## amorphous In-Zn oxide (In:Zn = 1:5), O atom (bonded to 4 Zn at 1.86 to 2.05 Å), defect-free, quenched sample 2
HSE06 on r2SCAN geometries results
remark: such values missed their lab check; a learned potential made the glass
¹⁷O C_Q: -2.83 MHz

## SiBr3Cl* → SiBr3* + Cl* on C49 TiSi2(021) (Si-terminated, a < c < b setting)
harmonic transition-state theory on RPBE//rev-vdW-DF2 results
remark: the reactant is unbound in this method, so this means little
decadic logarithm of the forward rate coefficient in s⁻¹ at 200 °C: 3.2
decadic logarithm of the forward rate coefficient in s⁻¹ at 300 °C: 4.9
decadic logarithm of the forward rate coefficient in s⁻¹ at 400 °C: 6.0